Calculated properties

compound	system	theory	minimum adsorbate–surface Ru–Al distance [Å]	nearest-neighbor distance from adsorbate Ru to surface Ru [Å]	minimum adsorbate–surface C–Al distance [Å]	maximum Ru–C bond distance in the adsorbate [Å]	max. C-C bond length (adsorbate) [Å]
Ru(cyclo[CCHCHCHCHCH])(chd) adsorbed on Al-terminated RuAl(100)	chd: 1,3-cyclohexadiene	rev-vdW-DF2	2.56	3.04	2.20	2.33	1.53